First-principles data

crystal; symmetry; case; method; remark; ω_max(Γ) [cm⁻¹]
BaCoAsO6; P312; on the lattice of BaRhAsO6; DFT-r2SCAN; without LO-TO splitting; 689
MgSc2Hf; No. 123; -; DFT-HSE06; without LO-TO splitting; 246